DFT results

scandium chromium gold carbide Sc2CrAuC (P4/mmm, #123), pressurized to 4 GPa | PBEsol+DMFT | long-time d-shell moment in the paramagnet (maximum over sites) 2.082 Bohr magnetons | largest instantaneous d-shell magnetic moment 2.685 Bohr magnetons
rubidium vanadium fluoride Rb2VF4 (I4/mmm, #139), ε_biax = +1% in the (001) plane | PBEsol+DMFT | long-time d-shell moment in the paramagnet (maximum over sites) 2.982 Bohr magnetons | largest instantaneous d-shell magnetic moment 3.012 Bohr magnetons
LaRuAsO (P4/nmm) | PBEsol+DMFT | long-time d-shell moment in the paramagnet (maximum over sites) 0.100 Bohr magnetons | largest instantaneous d-shell magnetic moment 1.478 Bohr magnetons | effective mass enhancement 1.139
yttrium titanium nitride YTiN2 (R-3m, #166) | PBEsol+DMFT | long-time d-shell moment in the paramagnet (maximum over sites) 0.095 Bohr magnetons | largest instantaneous d-shell magnetic moment 1.369 Bohr magnetons | effective mass enhancement 1.135